Relaxed structures from a DFT study of Co(iPr-dad)2 adsorbed on Co/Si-terminated CoSi(100) precovered with 10.2 H per nm²

They can include metastable forms and reference structures, such as a clean host or a free molecule. Learned potentials proposed many of the starting structures, and made any amorphous part.

A slab (C16Co65H48N4Si64), relaxed in rev-vdW-DF2 with the first 64 atoms held:
197
Lattice="12.4992 0 0 0 12.4992 0 0 0 30" pbc="T T F"
Co 0 2.219 6
Co 6.25 2.219 6
Co 3.125 5.344 6
Co 9.374 5.344 6
Co 0 8.469 6
Co 6.25 8.469 6
Co 3.125 11.594 6
Co 9.374 11.594 6
Si 0.983 0 6.055
Si 7.232 0 6.055
Si 4.107 3.125 6.055
Si 10.357 3.125 6.055
Si 0.983 6.25 6.055
Si 7.232 6.25 6.055
Si 4.107 9.374 6.055
Si 10.357 9.374 6.055
Si 4.687 0.58 6.874
Si 10.937 0.58 6.874
Co 2.468 1.562 6.929
Co 8.718 1.562 6.929
Si 1.562 3.704 6.874
Si 7.812 3.704 6.874
Co 5.593 4.687 6.929
Co 11.842 4.687 6.929
Si 4.687 6.829 6.874
Si 10.937 6.829 6.874
Co 2.468 7.812 6.929
Co 8.718 7.812 6.929
Si 1.562 9.954 6.874
Si 7.812 9.954 6.874
Co 5.593 10.937 6.929
Co 11.842 10.937 6.929
Co 4.687 2.468 8.21
Co 10.937 2.468 8.21
Co 1.562 5.593 8.21
Co 7.812 5.593 8.21
Co 4.687 8.718 8.21
Co 10.937 8.718 8.21
Co 1.562 11.842 8.21
Co 7.812 11.842 8.21
Si 0.58 1.562 8.264
Si 6.829 1.562 8.264
Si 3.704 4.687 8.264
Si 9.954 4.687 8.264
Si 0.58 7.812 8.264
Si 6.829 7.812 8.264
Si 3.704 10.937 8.264
Si 9.954 10.937 8.264
Co 5.344 0 9.139
Co 11.594 0 9.139
Si 3.125 0.983 9.084
Si 9.374 0.983 9.084
Co 2.219 3.125 9.139
Co 8.469 3.125 9.139
Si 0 4.107 9.084
Si 6.25 4.107 9.084
Co 5.344 6.25 9.139
Co 11.594 6.25 9.139
Si 3.125 7.232 9.084
Si 9.374 7.232 9.084
Co 2.219 9.374 9.139
Co 8.469 9.374 9.139
Si 0 10.357 9.084
Si 6.25 10.357 9.084
Co 0.01 2.222 10.421
Co 6.259 2.219 10.418
Co 3.135 5.346 10.421
Co 9.387 5.346 10.422
Co 0.009 8.47 10.421
Co 6.262 8.469 10.421
Co 3.135 11.595 10.42
Co 9.385 11.594 10.42
Si 0.986 0.007 10.488
Si 7.235 0.003 10.485
Si 4.11 3.131 10.488
Si 10.36 3.13 10.489
Si 0.985 6.256 10.489
Si 7.237 6.256 10.49
Si 4.111 9.379 10.489
Si 10.359 9.377 10.491
Si 4.694 0.568 11.289
Si 10.946 0.57 11.287
Si 1.573 3.694 11.289
Si 7.819 3.693 11.284
Si 4.699 6.819 11.289
Si 10.945 6.817 11.294
Si 1.571 9.944 11.287
Si 7.821 9.94 11.289
Co 2.464 1.564 11.365
Co 8.714 1.56 11.358
Co 5.588 4.691 11.36
Co 11.841 4.689 11.364
Co 2.465 7.814 11.363
Co 8.716 7.811 11.372
Co 5.588 10.938 11.363
Co 11.838 10.939 11.361
Co 4.711 2.448 12.59
Co 10.96 2.449 12.595
Co 1.59 5.574 12.592
Co 7.843 5.569 12.592
Co 4.715 8.698 12.592
Co 10.961 8.694 12.596
Co 1.59 11.825 12.59
Co 7.838 11.82 12.587
Si 0.577 1.508 12.837
Si 6.819 1.499 12.825
Si 3.702 4.632 12.837
Si 9.954 4.63 12.835
Si 0.577 7.756 12.838
Si 6.829 7.754 12.841
Si 3.701 10.883 12.834
Si 9.952 10.878 12.837
Si 3.197 0.889 13.478
Si 9.443 0.879 13.464
Co 2.209 3.048 13.545
Co 8.432 3.039 13.527
Si 0.076 4.011 13.468
Si 6.31 4.009 13.461
Co 5.34 6.172 13.548
Si 3.198 7.137 13.466
Si 9.45 7.132 13.496
Co 2.207 9.303 13.537
Co 8.448 9.3 13.547
Si 0.071 10.263 13.463
Si 6.318 10.264 13.474
Co 5.332 12.42 13.543
Co 11.58 12.424 13.542
Co 11.591 6.167 13.555
H 8.666 1.918 14.636
H 2.434 8.192 14.648
H 2.431 1.945 14.668
H 5.563 5.054 14.665
H 11.829 5.082 14.678
H 8.668 8.195 14.661
H 5.561 11.317 14.667
H 11.831 11.332 14.656
H 5.479 0.717 14.789
H 11.687 0.693 14.809
H 2.353 3.838 14.795
H 8.344 3.814 14.781
H 11.671 6.911 14.843
H 5.521 6.976 14.787
H 2.333 10.106 14.781
H 8.52 10.085 14.808
H 10.407 3.349 15.719
H 10.633 9.519 15.891
H 8.401 4.957 16.368
H 3.571 6.439 16.423
H 12.25 8.953 16.38
H 1.234 7.336 16.456
H 12.186 1.987 16.675
H 0.221 3.679 16.676
C 11.337 9.451 16.734
C 10.558 3.399 16.814
C 9.252 5.452 16.845
H 2.397 5.185 16.892
H 3.041 8.919 16.938
H 9.675 1.441 17.035
H 8.442 7.506 16.966
C 11.993 2.978 17.116
C 9.304 6.849 17.082
H 11.597 10.474 17.052
N 10.348 4.809 17.206
C 2.854 6.137 17.202
H 8.51 2.762 17.261
C 1.788 7.219 17.404
C 9.545 2.449 17.459
N 10.493 7.276 17.502
H 8.721 9.579 17.54
C 2.412 8.569 17.768
C 10.692 8.685 17.892
Co 11.674 5.918 17.957
H 1.639 9.329 17.953
H 3.412 5.967 18.136
H 12.18 2.926 18.2
N 0.793 6.768 18.394
C 9.422 9.392 18.368
H 9.694 2.383 18.548
H 3.048 8.49 18.663
H 11.407 8.647 18.731
H 9.696 10.371 18.788
H 8.905 8.815 19.149
H 10.061 4.168 19.613
N 11.759 5.334 19.705
C 1.096 6.716 19.686
H 2.002 7.163 20.102
H 9.387 6.445 20.326
C 10.637 4.67 20.4
C 0.175 5.975 20.447
H 11.811 2.9 20.887
C 9.717 5.699 21.064
C 11.13 3.606 21.383
H 8.827 5.203 21.478
H 0.182 5.931 21.537
H 10.272 3.042 21.777
H 10.231 6.224 21.883
H 11.658 4.051 22.238

A slab (C16Co65H48N4Si64, net moment 1.5 μB), relaxed in rev-vdW-DF2 with the first 64 atoms held:
197
Lattice="12.4992 0 0 0 12.4992 0 0 0 30" pbc="T T F"
Co 0 2.219 6
Co 6.25 2.219 6
Co 3.125 5.344 6
Co 9.374 5.344 6
Co 0 8.469 6
Co 6.25 8.469 6
Co 3.125 11.594 6
Co 9.374 11.594 6
Si 0.983 0 6.055
Si 7.232 0 6.055
Si 4.107 3.125 6.055
Si 10.357 3.125 6.055
Si 0.983 6.25 6.055
Si 7.232 6.25 6.055
Si 4.107 9.374 6.055
Si 10.357 9.374 6.055
Si 4.687 0.58 6.874
Si 10.937 0.58 6.874
Co 2.468 1.562 6.929
Co 8.718 1.562 6.929
Si 1.562 3.704 6.874
Si 7.812 3.704 6.874
Co 5.593 4.687 6.929
Co 11.842 4.687 6.929
Si 4.687 6.829 6.874
Si 10.937 6.829 6.874
Co 2.468 7.812 6.929
Co 8.718 7.812 6.929
Si 1.562 9.954 6.874
Si 7.812 9.954 6.874
Co 5.593 10.937 6.929
Co 11.842 10.937 6.929
Co 4.687 2.468 8.21
Co 10.937 2.468 8.21
Co 1.562 5.593 8.21
Co 7.812 5.593 8.21
Co 4.687 8.718 8.21
Co 10.937 8.718 8.21
Co 1.562 11.842 8.21
Co 7.812 11.842 8.21
Si 0.58 1.562 8.264
Si 6.829 1.562 8.264
Si 3.704 4.687 8.264
Si 9.954 4.687 8.264
Si 0.58 7.812 8.264
Si 6.829 7.812 8.264
Si 3.704 10.937 8.264
Si 9.954 10.937 8.264
Co 5.344 0 9.139
Co 11.594 0 9.139
Si 3.125 0.983 9.084
Si 9.374 0.983 9.084
Co 2.219 3.125 9.139
Co 8.469 3.125 9.139
Si 0 4.107 9.084
Si 6.25 4.107 9.084
Co 5.344 6.25 9.139
Co 11.594 6.25 9.139
Si 3.125 7.232 9.084
Si 9.374 7.232 9.084
Co 2.219 9.374 9.139
Co 8.469 9.374 9.139
Si 0 10.357 9.084
Si 6.25 10.357 9.084
Co 0.012 2.221 10.42
Co 6.26 2.222 10.419
Co 3.136 5.344 10.421
Co 9.383 5.346 10.423
Co 0.01 8.47 10.421
Co 6.262 8.469 10.421
Co 3.136 11.595 10.42
Co 9.386 11.595 10.419
Si 0.987 0.006 10.489
Si 7.236 0.006 10.487
Si 4.111 3.13 10.489
Si 10.361 3.131 10.489
Si 0.985 6.255 10.489
Si 7.234 6.255 10.491
Si 4.112 9.38 10.488
Si 10.36 9.378 10.489
Si 4.696 0.569 11.288
Si 10.947 0.569 11.287
Si 1.573 3.694 11.289
Si 7.821 3.695 11.29
Si 4.696 6.817 11.288
Si 10.944 6.819 11.29
Si 1.574 9.943 11.288
Si 7.822 9.943 11.288
Co 2.466 1.564 11.365
Co 8.714 1.563 11.361
Co 5.588 4.687 11.368
Co 11.839 4.689 11.365
Co 2.465 7.814 11.359
Co 8.716 7.814 11.367
Co 5.589 10.939 11.36
Co 11.84 10.938 11.361
Co 4.715 2.446 12.591
Co 10.967 2.446 12.59
Co 1.588 5.574 12.593
Co 7.831 5.576 12.597
Co 4.719 8.697 12.59
Co 10.964 8.697 12.593
Co 1.591 11.821 12.592
Co 7.842 11.824 12.587
Si 0.579 1.505 12.836
Si 6.828 1.506 12.834
Si 3.699 4.626 12.839
Si 9.949 4.633 12.83
Si 0.577 7.757 12.836
Si 6.829 7.756 12.836
Si 3.706 10.882 12.841
Si 9.954 10.885 12.829
Si 3.197 0.889 13.477
Si 9.448 0.886 13.472
Co 2.206 3.045 13.545
Co 8.472 3.038 13.537
Si 0.073 4.011 13.471
Si 6.322 4.008 13.476
Co 11.575 6.176 13.546
Si 3.188 7.14 13.466
Si 9.44 7.137 13.484
Co 2.218 9.297 13.539
Co 8.464 9.309 13.543
Si 0.074 10.258 13.463
Si 6.324 10.269 13.465
Co 5.334 12.423 13.541
Co 11.584 12.425 13.538
Co 5.307 6.171 13.55
H 11.769 11.305 14.637
H 2.439 1.946 14.669
H 8.651 1.932 14.661
H 5.585 5.066 14.666
H 11.849 5.075 14.658
H 2.437 8.189 14.665
H 8.704 8.218 14.664
H 5.559 11.331 14.662
H 5.475 0.706 14.796
H 11.766 0.72 14.782
H 2.334 3.836 14.796
H 8.752 3.814 14.766
H 5.153 6.933 14.817
H 11.654 6.962 14.808
H 2.413 10.103 14.772
H 8.609 10.097 14.796
H 8.031 5.134 16.023
H 5.872 9.201 16.09
H 10.398 4.523 16.172
H 6.62 7.264 16.2
H 10.678 9.91 16.505
H 0.47 10.953 16.456
C 8.34 5.986 16.635
C 7.561 7.161 16.744
H 0.532 9.221 16.874
H 10.853 12.307 16.985
H 7.955 10.129 17.105
C 10.321 4.777 17.247
H 12.171 5.915 17.224
C 5.931 9.413 17.167
C 0.191 10.21 17.215
N 9.479 5.988 17.323
H 5.499 10.411 17.328
C 11.174 10.218 17.441
H 8.669 3.379 17.549
N 8.06 8.109 17.521
H 12.369 4.191 17.629
H 5.305 8.677 17.698
C 7.365 9.395 17.693
H 10.286 2.685 17.807
C 11.722 5.07 17.769
C 10.663 11.613 17.817
C 9.67 3.585 17.955
H 9.581 11.6 18.016
H 0.727 10.462 18.143
Co 9.803 7.642 18.172
N 10.812 9.195 18.443
H 11.175 12.001 18.712
H 11.704 5.319 18.842
H 9.576 3.767 19.037
C 7.407 9.808 19.165
H 7.018 10.83 19.279
H 7.707 6.222 19.597
H 8.431 9.774 19.56
C 11.265 9.318 19.691
H 6.781 9.13 19.765
N 10.048 7.385 20.047
H 11.908 10.143 20.004
H 9.904 5.356 20.401
C 10.852 8.305 20.576
C 7.973 6.243 20.662
C 9.492 6.282 20.843
H 7.555 5.349 21.148
H 7.514 7.135 21.115
H 11.17 8.281 21.619
C 9.871 6.3 22.323
H 10.958 6.252 22.475
H 9.427 5.424 22.816
H 9.484 7.2 22.825

A slab (C16Co65H48N4Si64, net moment 0.4 μB), relaxed in rev-vdW-DF2 with the first 64 atoms held:
197
Lattice="12.4992 0 0 0 12.4992 0 0 0 30" pbc="T T F"
Co 0 2.219 6
Co 6.25 2.219 6
Co 3.125 5.344 6
Co 9.374 5.344 6
Co 0 8.469 6
Co 6.25 8.469 6
Co 3.125 11.594 6
Co 9.374 11.594 6
Si 0.983 0 6.055
Si 7.232 0 6.055
Si 4.107 3.125 6.055
Si 10.357 3.125 6.055
Si 0.983 6.25 6.055
Si 7.232 6.25 6.055
Si 4.107 9.374 6.055
Si 10.357 9.374 6.055
Si 4.687 0.58 6.874
Si 10.937 0.58 6.874
Co 2.468 1.562 6.929
Co 8.718 1.562 6.929
Si 1.562 3.704 6.874
Si 7.812 3.704 6.874
Co 5.593 4.687 6.929
Co 11.842 4.687 6.929
Si 4.687 6.829 6.874
Si 10.937 6.829 6.874
Co 2.468 7.812 6.929
Co 8.718 7.812 6.929
Si 1.562 9.954 6.874
Si 7.812 9.954 6.874
Co 5.593 10.937 6.929
Co 11.842 10.937 6.929
Co 4.687 2.468 8.21
Co 10.937 2.468 8.21
Co 1.562 5.593 8.21
Co 7.812 5.593 8.21
Co 4.687 8.718 8.21
Co 10.937 8.718 8.21
Co 1.562 11.842 8.21
Co 7.812 11.842 8.21
Si 0.58 1.562 8.264
Si 6.829 1.562 8.264
Si 3.704 4.687 8.264
Si 9.954 4.687 8.264
Si 0.58 7.812 8.264
Si 6.829 7.812 8.264
Si 3.704 10.937 8.264
Si 9.954 10.937 8.264
Co 5.344 0 9.139
Co 11.594 0 9.139
Si 3.125 0.983 9.084
Si 9.374 0.983 9.084
Co 2.219 3.125 9.139
Co 8.469 3.125 9.139
Si 0 4.107 9.084
Si 6.25 4.107 9.084
Co 5.344 6.25 9.139
Co 11.594 6.25 9.139
Si 3.125 7.232 9.084
Si 9.374 7.232 9.084
Co 2.219 9.374 9.139
Co 8.469 9.374 9.139
Si 0 10.357 9.084
Si 6.25 10.357 9.084
Co 0.012 2.221 10.42
Co 6.261 2.222 10.421
Co 3.135 5.344 10.421
Co 9.384 5.345 10.422
Co 0.011 8.47 10.419
Co 6.261 8.47 10.42
Co 3.136 11.596 10.419
Co 9.386 11.595 10.42
Si 0.987 0.006 10.489
Si 7.236 0.006 10.489
Si 4.11 3.13 10.489
Si 10.36 3.129 10.489
Si 0.985 6.254 10.488
Si 7.235 6.254 10.49
Si 4.111 9.38 10.488
Si 10.361 9.38 10.488
Si 4.696 0.568 11.288
Si 10.947 0.568 11.289
Si 1.572 3.692 11.292
Si 7.821 3.694 11.292
Si 4.696 6.817 11.286
Si 10.947 6.818 11.288
Si 1.571 9.943 11.288
Si 7.822 9.943 11.288
Co 2.464 1.564 11.368
Co 8.715 1.565 11.365
Co 5.589 4.688 11.364
Co 11.838 4.687 11.366
Co 2.463 7.814 11.358
Co 8.714 7.814 11.363
Co 5.59 10.937 11.361
Co 11.84 10.938 11.363
Co 4.715 2.445 12.591
Co 10.967 2.444 12.59
Co 1.586 5.572 12.592
Co 7.834 5.575 12.597
Co 4.716 8.696 12.59
Co 10.967 8.697 12.588
Co 1.592 11.821 12.591
Co 7.842 11.823 12.589
Si 0.579 1.505 12.84
Si 6.829 1.508 12.837
Si 3.7 4.626 12.841
Si 9.95 4.63 12.835
Si 0.576 7.755 12.839
Si 6.826 7.755 12.834
Si 3.704 10.88 12.838
Si 9.954 10.884 12.836
Si 3.2 0.886 13.476
Si 9.448 0.889 13.477
Co 8.466 3.048 13.546
Si 0.07 4.011 13.476
Si 6.32 4.015 13.476
Co 5.313 6.169 13.544
Co 11.576 6.172 13.544
Si 3.191 7.139 13.46
Si 9.447 7.139 13.468
Co 2.207 9.298 13.539
Co 8.464 9.305 13.539
Si 0.073 10.264 13.475
Si 6.323 10.263 13.467
Co 5.338 12.418 13.536
Co 11.584 12.421 13.544
Co 2.213 3.044 13.552
H 2.42 1.933 14.67
H 8.67 1.939 14.669
H 5.563 5.084 14.668
H 11.786 5.062 14.663
H 2.439 8.199 14.654
H 8.724 8.206 14.66
H 5.558 11.324 14.661
H 11.812 11.321 14.667
H 5.5 0.701 14.781
H 11.719 0.709 14.795
H 2.415 3.839 14.792
H 8.699 3.859 14.77
H 5.281 6.907 14.83
H 11.7 6.968 14.792
H 2.327 10.079 14.796
H 8.638 10.118 14.771
H 1.334 5.701 15.957
H 6.686 8.617 15.984
H 4.705 2.867 16.106
H 8.068 6.693 16.307
H 6.373 2.32 16.421
H 4.273 8.676 16.505
H 2.447 6.954 16.566
H 7.635 4.174 16.832
H 5.014 10.26 16.828
C 5.378 2.457 16.875
C 1.77 6.141 16.866
C 7.234 6.342 16.924
H 3.276 4.625 16.985
C 6.378 8.593 17.046
C 6.963 4.975 17.147
H 5.002 1.462 17.159
C 4.987 9.207 17.151
H 1.151 3.463 17.327
N 6.34 7.175 17.443
H 0.953 6.577 17.462
H 7.496 10.401 17.452
C 2.537 5.082 17.66
N 5.795 4.749 17.751
H 8.415 8.91 17.762
C 7.423 9.376 17.847
C 5.435 3.361 18.106
C 1.61 3.982 18.182
H 4.614 9.168 18.187
H 4.429 3.421 18.543
Co 5.074 6.267 18.518
N 3.32 5.732 18.732
H 7.403 2.705 18.786
H 2.159 3.241 18.782
H 0.798 4.394 18.801
H 7.149 9.433 18.91
C 6.382 2.815 19.18
H 6.038 1.827 19.518
C 2.668 6.359 19.719
H 1.586 6.293 19.841
H 6.413 3.491 20.047
N 4.767 7.198 20.113
H 6.723 7.782 20.367
C 3.5 7.14 20.534
H 5.285 9.843 20.494
C 5.807 7.779 20.976
H 3.157 7.638 21.444
C 5.491 9.223 21.378
H 6.28 5.859 21.883
H 6.346 9.658 21.916
H 4.617 9.273 22.044
C 6.054 6.887 22.198
H 5.167 6.86 22.849
H 6.901 7.268 22.786

A slab (C16Co65H48N4Si64, net moment 1.4 μB), relaxed in rev-vdW-DF2 with the first 64 atoms held:
197
Lattice="12.4992 0 0 0 12.4992 0 0 0 30" pbc="T T F"
Co 0 2.219 6
Co 6.25 2.219 6
Co 3.125 5.344 6
Co 9.374 5.344 6
Co 0 8.469 6
Co 6.25 8.469 6
Co 3.125 11.594 6
Co 9.374 11.594 6
Si 0.983 0 6.055
Si 7.232 0 6.055
Si 4.107 3.125 6.055
Si 10.357 3.125 6.055
Si 0.983 6.25 6.055
Si 7.232 6.25 6.055
Si 4.107 9.374 6.055
Si 10.357 9.374 6.055
Si 4.687 0.58 6.874
Si 10.937 0.58 6.874
Co 2.468 1.562 6.929
Co 8.718 1.562 6.929
Si 1.562 3.704 6.874
Si 7.812 3.704 6.874
Co 5.593 4.687 6.929
Co 11.842 4.687 6.929
Si 4.687 6.829 6.874
Si 10.937 6.829 6.874
Co 2.468 7.812 6.929
Co 8.718 7.812 6.929
Si 1.562 9.954 6.874
Si 7.812 9.954 6.874
Co 5.593 10.937 6.929
Co 11.842 10.937 6.929
Co 4.687 2.468 8.21
Co 10.937 2.468 8.21
Co 1.562 5.593 8.21
Co 7.812 5.593 8.21
Co 4.687 8.718 8.21
Co 10.937 8.718 8.21
Co 1.562 11.842 8.21
Co 7.812 11.842 8.21
Si 0.58 1.562 8.264
Si 6.829 1.562 8.264
Si 3.704 4.687 8.264
Si 9.954 4.687 8.264
Si 0.58 7.812 8.264
Si 6.829 7.812 8.264
Si 3.704 10.937 8.264
Si 9.954 10.937 8.264
Co 5.344 0 9.139
Co 11.594 0 9.139
Si 3.125 0.983 9.084
Si 9.374 0.983 9.084
Co 2.219 3.125 9.139
Co 8.469 3.125 9.139
Si 0 4.107 9.084
Si 6.25 4.107 9.084
Co 5.344 6.25 9.139
Co 11.594 6.25 9.139
Si 3.125 7.232 9.084
Si 9.374 7.232 9.084
Co 2.219 9.374 9.139
Co 8.469 9.374 9.139
Si 0 10.357 9.084
Si 6.25 10.357 9.084
Co 0.011 2.221 10.422
Co 6.262 2.22 10.422
Co 3.135 5.344 10.419
Co 9.384 5.345 10.421
Co 0.01 8.47 10.419
Co 6.261 8.471 10.418
Co 3.136 11.596 10.419
Co 9.385 11.595 10.42
Si 0.986 0.005 10.489
Si 7.236 0.005 10.489
Si 4.112 3.129 10.489
Si 10.36 3.13 10.49
Si 0.985 6.255 10.488
Si 7.235 6.253 10.492
Si 4.111 9.381 10.486
Si 10.36 9.379 10.49
Si 4.697 0.568 11.29
Si 10.947 0.567 11.289
Si 1.573 3.694 11.289
Si 7.824 3.692 11.292
Si 4.694 6.819 11.283
Si 10.945 6.817 11.289
Si 1.57 9.942 11.288
Si 7.821 9.941 11.29
Co 2.466 1.564 11.366
Co 8.716 1.562 11.364
Co 5.591 4.686 11.362
Co 11.838 4.689 11.362
Co 2.462 7.815 11.36
Co 8.713 7.811 11.365
Co 5.59 10.937 11.364
Co 11.839 10.936 11.364
Co 4.717 2.448 12.594
Co 10.965 2.448 12.592
Co 1.59 5.574 12.591
Co 7.837 5.568 12.599
Co 4.716 8.7 12.585
Co 10.965 8.694 12.591
Co 1.592 11.82 12.59
Co 7.84 11.819 12.59
Si 0.58 1.506 12.834
Si 6.832 1.503 12.843
Si 3.702 4.631 12.834
Si 9.952 4.629 12.846
Si 0.577 7.757 12.838
Si 6.828 7.76 12.833
Si 3.703 10.88 12.834
Si 9.952 10.878 12.838
Si 3.197 0.887 13.476
Si 9.448 0.884 13.472
Co 2.21 3.047 13.547
Co 8.467 3.036 13.55
Si 0.073 4.016 13.466
Si 6.324 4.005 13.474
Co 5.321 6.183 13.524
Co 11.581 6.172 13.543
Si 3.193 7.144 13.468
Si 9.446 7.137 13.476
Co 2.208 9.298 13.542
Co 8.462 9.295 13.545
Si 0.073 10.262 13.477
Si 6.322 10.263 13.478
Co 5.335 12.422 13.539
Co 11.588 12.42 13.537
H 5.513 5.081 14.619
H 2.434 1.946 14.67
H 8.662 1.95 14.677
H 11.819 5.083 14.663
H 2.444 8.197 14.665
H 8.676 8.192 14.669
H 5.539 11.31 14.662
H 11.796 11.31 14.661
H 5.51 0.74 14.766
H 11.789 0.74 14.756
H 2.344 3.839 14.799
H 8.612 3.778 14.831
H 5.4 6.967 14.781
H 11.698 6.95 14.802
H 2.341 10.09 14.792
H 8.649 10.091 14.785
H 7.364 5.79 15.914
H 7.543 12.353 15.941
H 0.058 2.46 16.107
H 5.304 4.254 16.404
H 10.285 1.579 16.567
H 11.446 3.768 16.603
H 5.143 1.709 16.805
C 11.962 2.857 16.943
C 6.103 3.69 16.89
H 9.616 5.44 16.868
H 12.148 0.059 17
C 7.462 5.69 17.013
C 7.875 12.099 16.958
C 6.002 2.303 17.134
H 9.085 7.12 17.125
H 7.805 11.007 17.076
H 8.93 12.388 17.066
N 7.223 4.267 17.327
H 6.602 7.65 17.335
C 10.951 1.81 17.415
C 8.886 6.073 17.397
H 5.401 6.344 17.359
C 6.424 6.613 17.658
N 7.023 1.754 17.777
H 0.155 3.133 17.754
C 11.641 0.518 17.861
H 5.967 12.454 17.883
C 7.011 0.302 18.008
Co 8.324 3.064 18.293
H 10.916 12.293 18.26
N 10.083 2.382 18.463
H 9.049 5.96 18.482
H 12.399 0.711 18.635
H 6.488 6.574 18.756
C 7.477 12.474 19.424
H 8.5 0.348 19.585
H 7.472 11.385 19.576
C 10.606 2.618 19.666
H 5.862 4.139 19.716
H 11.649 2.402 19.905
H 6.822 0.433 20.179
N 8.47 3.353 20.171
H 5.898 2.514 20.433
H 7.582 5.915 20.507
C 9.709 3.146 20.611
C 6.057 3.579 20.642
C 7.473 3.84 21.139
H 5.329 3.899 21.401
C 7.697 5.329 21.429
H 9.992 3.348 21.648
H 8.705 5.512 21.826
H 7.628 3.276 22.08
H 6.963 5.69 22.163
